DFT results

r2SCAN+rVV10 predicts that HfTeSe4 (P2/m) has a formation energy of -0.76 eV/atom.